Within r²SCAN, Ir-193 Mossbauer data on tetragonal FeIr2 [#139] is found to have an Ir quadrupole splitting of 0.61 mm/s, a V_zz(Ir) of 3.91 ×10²¹ V/m² and an Ir-site field-gradient asymmetry parameter of 0.30.
Ir-193 Mossbauer data on tetragonal Nb8Ir [#139] was studied in r²SCAN, where its Ir quadrupole splitting equals 4.11 mm/s, its V_zz(Ir) equals 26.6 ×10²¹ V/m² and its Ir-site field-gradient asymmetry parameter equals 0.00.